DFT results

r²SCAN+rVV10 with HSE06 band edges gives a strontium vacancy in Sr₃AlAs₃ (space group Cmce) (at (0, 0.17, 0.15), Wyckoff 8f) (remark: further charges may be stable) a transition level ε(-/2-) measured from the VBM of 0.60 eV and a transition level ε(-/2-) measured down from the CBM of 0.98 eV. r²SCAN+rVV10 predicts that a (010)-oriented surface of AuAlSe₂ (space group Ibam) (outermost layer Se, subsurface AuAl, from the bulk band edges) has an E_vac − E_CBM of 3.37 eV. r2SCAN gives a (011̄)-oriented surface of V₃S₅ (space group P1) (outermost layer a half layer of V, subsurface 5 S, from the bulk band edges) an E_vac − E_CBM of 4.87 eV. r²SCAN with HSE06 band edges predicts that a germanium interstitial in SrMgGe (space group Pnma) (in the growth limit that most favours this defect) has a formation energy with the Fermi level at midgap of 2.33 eV. CCSD(T) embedded in RPA+ predicts that interstitial fluorine (Fᵢ) diffusion in GeO₂ (rutile, 1- charge state) (remark: this method missed its lab check) has a diffusion barrier along [0 0 1] of 0.08 eV. r2SCAN gives a (001)-oriented surface of K₂SrCu(NO₂)₆ (space group Fmmm) (outermost layer 2 O, subsurface SrCuN₄O₄, from the bulk band edges) an E_vac − E_CBM of 4.55 eV. HSE06 predicts that a (100)-oriented surface of BaP₈ (space group P1̄) (outermost layer P, subsurface P, from the bulk band edges) has an E_vac − E_CBM of 3.45 eV. r²SCAN+rVV10 gives the (100) surface of La4Bi3 (space group I-43d) (ending in half a plane of Bi over 2 La) a change in distance of the outermost Bi atoms from the slab midplane on relaxation of -0.14 Å. r2SCAN gives a (001)-oriented surface of Nb₂Ir₂InSb (space group I4̄2d) (outermost layer Nb₂InSb, subsurface 2 Ir) a work function of 4.07 eV. r2SCAN gives a (001)-oriented surface of Sr₂Au₃InGe₄ (space group P4̄m2) (outermost layer a half layer of Ge, subsurface Sr) a work function of 4.11 eV. HSE06 gives an indium atom occupying a tin lattice site in rutile SnO₂ a transition level ε(+/0) measured from the VBM of 0.27 eV, a transition level ε(+/0) measured down from the CBM of 2.57 eV, a transition level ε(0/-) measured from the VBM of 0.53 eV and a transition level ε(0/-) measured down from the CBM of 2.31 eV. HSE06 predicts that an antimony interstitial in tetradymite-type Sb₂Te₂Se (space group R3̄m) (remark: further charges may be stable) has a transition level ε(3+/2+) measured from the VBM of 0.35 eV, a transition level ε(3+/2+) measured down from the CBM of 0.00 eV, a transition level ε(2+/+) measured from the VBM of 0.35 eV, a transition level ε(2+/+) measured down from the CBM of 0.00 eV, a transition level ε(+/0) measured from the VBM of 0.35 eV and a transition level ε(+/0) measured down from the CBM of 0.00 eV.